Relaxed structures from a DFT study of the reaction AlH3(N(CH3)3)* → AlH2(N(CH3)3)* + H* on Mo(110) precovered with 10.7 F per nm²

They can include metastable forms and reference structures, such as a clean host or a free molecule. Learned potentials proposed many of the starting structures, and made any amorphous part.

A slab (F12Mo64), relaxed in rev-vdW-DF2 with the first 32 atoms held:
76
Lattice="10.9074 0 0 -3.6358 10.2836 0 0 0 25" pbc="T T F"
Mo 0 0 6
Mo 2.727 0 6
Mo 5.454 0 6
Mo 8.181 0 6
Mo -0.909 2.571 6
Mo 1.818 2.571 6
Mo 4.545 2.571 6
Mo 7.272 2.571 6
Mo -1.818 5.142 6
Mo 0.909 5.142 6
Mo 3.636 5.142 6
Mo 6.363 5.142 6
Mo -2.727 7.713 6
Mo 0 7.713 6
Mo 2.727 7.713 6
Mo 5.454 7.713 6
Mo 0.909 1.285 8.226
Mo 3.636 1.285 8.226
Mo 6.363 1.285 8.226
Mo 9.089 1.285 8.226
Mo 0 3.856 8.226
Mo 2.727 3.856 8.226
Mo 5.454 3.856 8.226
Mo 8.181 3.856 8.226
Mo -0.909 6.427 8.226
Mo 1.818 6.427 8.226
Mo 4.545 6.427 8.226
Mo 7.272 6.427 8.226
Mo -1.818 8.998 8.226
Mo 0.909 8.998 8.226
Mo 3.636 8.998 8.226
Mo 6.363 8.998 8.226
Mo 4.566 2.562 10.421
Mo 5.473 7.69 10.423
Mo 2.728 0.004 10.453
Mo 7.3 2.547 10.468
Mo -0.902 2.558 10.467
Mo 1.836 2.557 10.472
Mo 0.917 5.142 10.491
Mo 3.65 5.135 10.483
Mo 6.382 5.13 10.462
Mo 9.084 5.15 10.452
Mo -2.717 7.713 10.503
Mo 0.005 7.706 10.474
Mo 2.746 7.71 10.46
Mo 1.838 10.271 10.469
Mo 4.559 10.272 10.474
Mo 7.274 10.274 10.475
Mo 0.056 3.884 12.549
Mo 3.749 1.204 12.643
Mo 6.258 1.316 12.607
Mo 2.912 3.744 12.604
Mo 5.582 3.75 12.623
Mo 7.267 6.326 12.649
Mo 4.559 6.411 12.64
Mo 0.906 8.96 12.585
Mo 6.33 8.968 12.633
Mo -1.692 9.062 12.639
Mo 0.942 1.272 12.656
Mo 9.189 1.344 12.699
Mo 8.254 3.806 12.665
Mo -0.863 6.362 12.673
Mo 1.879 6.397 12.682
Mo 3.793 8.843 12.652
F 7.465 0.328 14.022
F 1.287 3.013 14.05
F 7.591 8.06 14.041
F 3.129 5.461 14.105
F 5.76 5.526 14.142
F 8.523 5.511 14.134
F 0.424 5.576 14.14
F -0.605 8.058 14.133
F 2.187 8.233 14.113
F 10.275 0.259 14.158
F 2.237 0.532 14.169
F 8.849 2.662 14.319
